Simulation summary

1. Ru(CCHCHCHCH)(C<sub>2</sub>H<sub>5</sub>)(CO)<sub>2</sub> (with cyclic CCHCHCHCH) adsorbed on the Ru(10-11) slab: rev-vdW-DF2 (remark: a ligand is bound by another atom than usual; an adsorbate's ring lies on the surface, and has nearly left its metal; some starts fell apart, so it may be short-lived) longest intra-adsorbate Ru-C bond length 2.39 Å, Ru–H bond length in the adsorbate 1.91 Å, C–H bond length in the adsorbate 1.18 Å
2. Ru(tmm)(CO)3 adsorbed on Al-terminated RuAl(100) precovered with 22.3 Ru per nm², 1.61 nm² cell, tmm: trimethylenemethane: rev-vdW-DF2 (remark: an adsorbed state may be short-lived; it may split as it lands; the search may have missed a lower arrangement of the layer) longest intra-adsorbate Ru-C bond length 2.20 Å, longest intra-adsorbate C-O bond length 1.22 Å